We ran HSE06 on Ag3AsS4 (Pmn21, no. 31) and found that its theoretical gap between filled and empty levels is 1.564 eV.
When Se_Zn in chalcopyrite ZnSnAs2 (sublattice concentration 1/10) is calculated with PBEsol (remark: doubtful), the substitution energy is 1.99 eV.
When Nb2VS6 (P-31m) is calculated with rVV10, the volume is 19.4 Å³/atom.
We ran WC on Cr6N2AsP (I-42m, no. 121) (remark: doubtful: it includes the strain energy of another functional's geometry) and found that its energy of formation is -0.53 eV/atom.
We ran PBEsol on HgAsP(11-20) (R3m, no. 160) (film thickness 3.5 Å) and found that its work function is 4.43 eV.
When Cr substituting for V in Cs2VF6 (Fm-3m) (1 in 4) is calculated with r2SCAN (remark: doubtful: the run may have ended in a false, metastable or unconverged electronic or spin state), the theoretical widest gap near the Fermi level is 2.577 eV and the theoretical gap between filled and empty levels is 0.000 eV.
When an atomically thin sheet of Ga2SnI6 (R3, no. 146) (4-layer stack) is calculated with rVV10, the cleavage energy is 0.27 J/m2.
When InAl3GaBP6 (Cm, no. 8) is calculated with r2SCAN-L (remark: doubtful: it includes the strain energy of another functional's geometry), the energy of mixing from InGa4BP6 and InAl4BP6 in the Cm structure is 1.291 meV/atom.
When RaCa2As2(11-20) (P-3m1, no. 164) (film thickness 12.2 Å) is calculated with PBEsol, the surface energy is 0.71 J/m2.
We ran r2SCAN+rVV10 on K3H2F(100) (Immm, no. 71) (film thickness 7.7 Å) and found that its surface energy is 0.43 J/m2.
When YAuSi(11-20) (P-6m2, no. 187) (film thickness 8.5 Å) is calculated with r2SCAN, the density of states within about 0.2 eV of the Fermi level is 0.433 states/eV per atom.
We ran SCAN on an atomically thin sheet of Pt3S2Te4 and found that its electron affinity is 4.26 eV.